Calculated properties

Formula & Symmetry & System & experimental value & Functional & Remark & Result \\
\hline
Ge3 N4 O3 Y2 & - & (100) film, thickness ≈ 8 Å, indices referred to the ordered cell & - & DFT-PBEsol & - & calculated band gap 0.86 eV \\
lanthanum yttrium scandium phosphide (LaY2ScP4) & P2/m & neutral Sc self-interstitial (Sc_i), 32-atom host supercell & - & hybrid DFT (HSE06) & - & electronic density of states near the Fermi level (within about 0.4 eV) 0.208 states/eV per atom \\
gamma′-TaCo3 & - & Cr incorporated on the Co sublattice (Cr_Co), sublattice concentration 1/24 & - & DFT-PBEsol & doubtful & net magnetic moment of the simulation cell (spin only) 1.611 Bohr magnetons \\
Al3 As1 N2 & P63mc & Mg incorporated on the Al sublattice (Mg_Al) (next to 4 N), sublattice concentration 1/24 & - & vdW-DF3-opt2 & - & electronic density of states near the Fermi level (within about 0.4 eV) 0.088 states/eV per atom \\
manganese cobalt aluminum germanide (Mn2Co4AlGe) & R-3m & Mg incorporated on the Mn sublattice (Mg_Mn), sublattice concentration 1/8 & - & WC & doubtful: it includes the strain energy of another functional's geometry & substitution energy E_sub 0.68 eV \\
Zr3TiO8 & I-42m & neutral Zr vacancy (8-fold site), 24-atom cell & - & PBEsol+SOC & - & net magnetic moment of the simulation cell (spin only) 3.999 Bohr magnetons; maximum local spin moment 0.543 Bohr magnetons; magnitude of the largest atomic orbital magnetic moment 0.004 Bohr magnetons \\
HCdOF & Pmn21 & (100) surface, 12.1 Å film & - & hybrid DFT (HSE06) & - & distance between the top and bottom atomic planes of the slab 10.83 Å; minimum interatomic distance 0.970 Å \\
copper indium sulfide (CuInS2) & Pna21 & (010) surface plane, film thickness 15.5 Å & CuInS2 (chalcopyrite, I-42d): electron affinity 4.04 eV & DFT-PBEsol & - & CBM depth below vacuum 4.60 eV \\
barium cadmium arsenide (Ba2Cd2As3) & C2/m & Al incorporated on the Cd sublattice (Al_Cd) (site 2 of 2), sublattice concentration 1/12 & - & BLYP+D3 & doubtful: it includes the strain energy of another functional's geometry & substitution energy E_sub -0.47 eV \\
beta-Ta2N & - & - & - & DFT (r2SCAN) & - & electronic density of states near the Fermi level (within about 0.4 eV) 0.348 states/eV per atom \\
Pt2Ni2Cu2Al9 intermetallic & P-3m1 & neutral Ni vacancy defect (Vac_Ni), vs. pure elements, 45 atoms/cell & - & DFT-PBEsol & - & formation energy E_f 2.24 eV \\
Al3 As2 Ga3 P4 & Cm & neutral P vacancy defect (Vac_P) (site 2 of 4), 36-atom host supercell & - & revTPSS & doubtful & net magnetic moment of the simulation cell (spin only) 0.184 Bohr magnetons; maximum local spin moment 0.010 Bohr magnetons \\
Cu1 F2 O3 W1 & P21/m & Ag incorporated on the Cu sublattice (Ag_Cu), sublattice concentration 1/4 & - & r²SCAN+rVV10 & - & net magnetic moment of the simulation cell (spin only) 4 Bohr magnetons; maximum local spin moment 0.775 Bohr magnetons \\
Ge1 Mo1 Si1 & P4/mmm & (110) surface plane, film thickness 6.9 Å & - & hybrid DFT (HSE06) & - & calculated band gap 0.00 eV \\
CoPt2Ni9 intermetallic & P4/mmm & Ag incorporated on the Pt sublattice (Ag_Pt), sublattice concentration 1/8 & - & PET-OMat-S (machine-learned potential) & - & substitution energy E_sub 1.04 eV \\
InGaAl2BSb5 & Cm & - & - & DFT (r2SCAN) & - & ΔH_mix relative to InGaAl3Sb5 (Cm) and InGaB3Sb5 (Cm) 37.30 meV/atom \\